DFT results

crystal	case	theory	remark	result
bare Ru(0001)	reaction [C4H9S]* + Ta(NtBu)(NMe2)3 → NMe2* + [C4H9S]Ta(NtBu)(NMe2)2 (Ta(NtBu)(NMe2)3 = (tert-butylimido)tris(dimethylamido)tantalum) at a full inhibitor layer of butanethiol (bound by BuSH → C4H9S* + ½ H2; 5.7 per nm²), 1.57 nm² cell	rev-vdW-DF2//r2SCAN+rVV10	not checked against measurements; a surface atom is drawn up, over an unknown barrier; from a constrained structure, not a true saddle	transition-state energy (relative to the separated reactants) 8.62 eV; activation barrier (from the adsorbed state) 9.27 eV
bare tungsten(110)	reaction Mo(CO)6 → Mo(CO)5* + CO* at a full inhibitor layer of 1-octanethiol (bound by OctSH → C8H17S* + ½ H2; 6.1 per nm²), 1.48 nm² cell	optB88-vdW//r2SCAN+rVV10	not checked against measurements; the inhibitors move aside, over an unknown barrier; the top may be a constrained point on the way into the layer	transition-state energy (relative to the separated reactants) 5.48 eV; shift of the transition-state energy by the inhibitor (inhibited less uninhibited surface, each at its best site) 9.98 eV
amorphous SiO2 with 4.1×10¹⁴ OH/cm²	reaction O-H* + MoO2Cl2 → O-MoO2Cl* + HCl at a full inhibitor layer of benzoic acid (bound by PhCOOH + OH* → C7H5O2* + H2O; 3.4 per nm²), 1.45 nm² cell	ωB97M-V//r2SCAN+rVV10	not checked against measurements; one patch of a glass that a learned potential made; the slab has a lower form	transition-state energy (relative to the separated reactants) 1.04 eV; activation barrier (from the adsorbed state) 1.58 eV; reaction energy (from the separated reactants to the adsorbed products) 0.86 eV; reaction energy (from the separated reactants to the separated products) 0.61 eV
clean TiN(100) surface	reaction CCTBA → Co2(CO)5(C6H10)* + CO* (CCTBA = dicobalt hexacarbonyl tert-butylacetylene) at a full inhibitor layer of aniline (bound by aniline → C6H6N* + ½ H2; 4.5 per nm²), less one molecule per cell,, 1.78 nm² cell	optB88-vdW//r2SCAN+rVV10	not checked against measurements	transition-state energy (relative to the separated reactants) 0.36 eV; activation barrier (from the adsorbed state) 1.44 eV; shift of the transition-state energy by the inhibitor (inhibited less uninhibited surface, each at its best site) 2.11 eV; reaction energy (from the separated reactants to the adsorbed products) 0.34 eV
hydroxylated hexagonal La2O3(0001), with 10.0 OH per nm²	reaction [C6H6N]* + MoO2Cl2 → Cl* + [C6H6N]MoO2Cl at a full inhibitor layer of aniline (bound by aniline + OH* → C6H6N* + H2O; 3.3 per nm²), less one molecule per cell,, 1.20 nm² cell	rev-vdW-DF2//r2SCAN+rVV10	not checked against measurements; from a constrained structure, not a true saddle; the products lie above the transition state; the slab has a lower form; the surface has many forms, and lower ones may exist	transition-state energy (relative to the separated reactants) -1.13 eV
bare cubic TaN(100), distorted	reaction butanal → C4H7O* + H* (by C-H scission, on the surface's metal atoms), 1.54 nm² cell	r2SCAN+rVV10	this method missed its lab check on barriers; a lower path may exist; a structure isn't fully relaxed; the ideal slab's distortion is peculiar to this cell	transition-state energy (relative to the separated reactants) -1.52 eV
bare copper(110)	reaction MoCl5 → MoCl5* (between the inhibitors) at a full inhibitor layer of butanethiol (bound by BuSH → C4H9S* + ½ H2; 5.6 per nm²), less one molecule per cell,, 1.08 nm² cell	optB88-vdW//r2SCAN+rVV10	not checked against measurements; the inhibitors move aside, over an unknown barrier; the top may be a constrained point on the way into the layer	transition-state energy (relative to the separated reactants) -0.99 eV
amorphous HfO2 with 6.7 OH per nm²	reaction Hf(NMe2)4 → HfC8H24N4(H)* (in which the surface's O-H bond parts, with what it took from the surface in brackets; Hf(NMe2)4 = tetrakis(dimethylamido)hafnium) at a full inhibitor layer of octylphosphonic acid (bound by OctPO3H2 + OH* → PC8H17O3* + H* + H2O; 5.0 per nm²), 1.19 nm² cell	r2SCAN+rVV10	not checked against measurements; from a constrained structure, not a true saddle; one patch of a glass that a learned potential made; the reference layer relaxed to a lower form	transition-state energy (relative to the separated reactants) 9.19 eV; activation barrier (from the adsorbed state) 9.79 eV
bare molybdenum(110)	reaction Ta(NtBu)(NMe2)3 → Ta(NtBu)(NMe2)2* + NMe2* (Ta(NtBu)(NMe2)3 = (tert-butylimido)tris(dimethylamido)tantalum) at a full inhibitor layer of butanethiol (bound by BuSH → C4H9S* + ½ H2; 5.9 per nm²), 1.54 nm² cell	r2SCAN+rVV10	not checked against measurements; from a constrained structure, not a true saddle	transition-state energy (relative to the separated reactants) 7.57 eV; activation barrier (from the adsorbed state) 8.23 eV; shift of the transition-state energy by the inhibitor (inhibited less uninhibited surface, each at its best site) 11.45 eV
amorphous Si3N4 with surface densities of 4.3 NH2 and 4.3 NH per nm²	reaction N-H* + HfCl4 → N-HfCl3* + HCl at a full inhibitor layer of phenol (bound by phenol → C6H5O* + H*; 1.7 per nm²), less one molecule per cell,, 1.16 nm² cell	ωB97M-V//r2SCAN+rVV10	not checked against measurements; its edge-sharing tetrahedra may be unusually reactive; one patch of a glass that a learned potential made; the slab has a lower form	transition-state energy (relative to the separated reactants) -1.83 eV; activation barrier (from the adsorbed state) 0.32 eV; shift of the transition-state energy by the inhibitor (inhibited less uninhibited surface, each at its best site) -0.50 eV; reaction energy (from the separated reactants to the separated products) -1.05 eV
hydrogen-passivated Si0.5Ge0.5(100)-(2×1) surface with a single H on every dimer atom	reaction Ge-H* + MoOCl4 → Ge-Cl* + MoHOCl3, 1.22 nm² cell	HSE06-D3(BJ)//r2SCAN+rVV10 with a ωB97M-V cluster correction	r2SCAN+rVV10 missed its lab check on barriers; one random arrangement of the alloy	transition-state energy (relative to the separated reactants) -0.13 eV
bare CoSi2(111) with the surface stacking sequence Si/Co/Si	reaction [C6H6N]* + MoCl5 → Cl* + [C6H6N]MoCl4 at a full inhibitor layer of aniline (bound by aniline → C6H6N* + H*; 3.6 per nm²), less one molecule per cell,, 1.10 nm² cell	rev-vdW-DF2//r2SCAN+rVV10	not checked against measurements; from a constrained structure, not a true saddle	transition-state energy (relative to the separated reactants) -1.57 eV; activation barrier (from the adsorbed state) 0.23 eV
amorphous Al2O3 with 7.2 OH per nm²	reaction [C6H5N]H* + MoO2(acac)2 → [C6H5N]MoO2(acac)* + Hacac (MoO2(acac)2 = bis(acetylacetonato)dioxomolybdenum) at a full inhibitor layer of aniline (bound by aniline + OH* → C6H6N* + H2O; 4.5 per nm²), 1.11 nm² cell	r2SCAN+rVV10	not checked against measurements; from a constrained structure, not a true saddle; one patch of a glass that a learned potential made; the slab has a lower form	transition-state energy (relative to the separated reactants) 3.90 eV
amorphous Ta2O5 with 4.7 OH per nm², carrying the product of Ru(PhEt)(Et-chd) → RuC8H12* + C8H10* (and then C8H10 leaves to the gas)	reaction Ru(Et-chd)* + H2 → RuH(Et-chd·H)*, 1.27 nm² cell	HSE06-D3(BJ)//r2SCAN+rVV10	not checked against measurements; a barrierless path may exist; a lower path may exist; one patch of a glass that a learned potential made; the precursor's own reaction is doubtful; the slab has a lower form	transition-state energy (relative to the separated reactants) 0.51 eV; largest barrier from a minimum on the path itself 1.07 eV
hydroxylated (0001) surface of wurtzite ZnO with 5.6 bridging OH groups per nm²	reaction Ru(tmm)(CO)3 → Ru(tmm)(CO)2* + CO (Ru(tmm)(CO)3 = tricarbonyl(trimethylenemethane)ruthenium) at a full inhibitor layer of (dimethylamino)trimethylsilane (bound by SiMe3(NMe2) + H* → SiC3H9* + C2H7N; 2.8 per nm²), 1.44 nm² cell	HSE06-D3(BJ)//r2SCAN+rVV10	not checked against measurements; a structure isn't fully relaxed; from a constrained structure, not a true saddle; the polar slab has an unscreened field	transition-state energy (relative to the separated reactants) 2.96 eV; activation barrier (from the adsorbed state) 3.37 eV; shift of the transition-state energy by the inhibitor (inhibited less uninhibited surface, each at its best site) 2.26 eV